Crystal	Space group	Case	Functional	Remark	Result
NiIrMo2	I4/mmm, No. 139	-	PET-OMat-S (machine-learned potential)	without LO-TO splitting	highest-frequency Γ mode without LO–TO splitting 223 cm^-1
MgCoGa	I4mm	on the lattice of MgRuGa	GGA-PBEsol	-	magnetic moment per atom 0.22 μB per atom
Al6PdCa	P4/mmm, No. 123	-2.4% biaxial strain in the (001) plane	vdW-DF-cx	-	mean atomic volume 18.8 Å³ per atom
Sn2Ge7Si3	P3m1, No. 156	+3% shear strain between [1-100] and [11-20]	GFN1-xTB (tight binding)	without LO-TO splitting	highest-frequency Γ mode without LO–TO splitting 426 cm^-1
nickel metasilicate	R-3, No. 148	-2.25% uniaxial strain along [0001]	GGA-PBEsol	-	mean atomic volume 8.6 Å³ per atom
GaPtMg2O6	R3, No. 146	-	MACE-MPA-0 (machine-learned potential)	-	bulk modulus B0 156 GPa
B5P3AsSb	R3m, No. 160	-	PET-MAD-S 1.6 (machine-learned potential)	-	bulk modulus B0 149 GPa
ZrSc2N2	R-3m, No. 166	-	vdW-DF3-opt2	-	enthalpy of formation -1.72 eV per atom